Computed values

formula; symmetry; system; theory; result
LuNi2 Laves phase; Fd-3m; point defect Sc_{Lu}, Sc doping level: 12.5%; DFT-PBE; "a-axis lattice constant 7.071 Å; mean dopant–neighbour distance over the 16 closest atoms 2.945 Å; relative change in mean atomic volume -0.876 %"
ordered In0.4Al0.6As; R3m; -; DFT-PBEsol; "a-axis lattice constant 4.131 Å; c-axis length 50.68 Å; mass density 4.558 g/cm3; average nearest-neighbor distance ⟨dNN⟩ 2.500 Å; shortest interatomic distance 2.447 Å"